First-principles data

formula, space group, case, method, energy of substitution [eV]
GaTi2C MAX phase, "P6_3/mmc, #194", "Mo substitutional on Ti (Mo_{Ti}), 1 in 16", r2SCAN meta-GGA, 0.83
In3Pt12Mn, "P4/mmm, #123", "Al substitutional on In (Al_{In}) (site 1 of 2), 1 in 6", r2SCAN meta-GGA, -1.04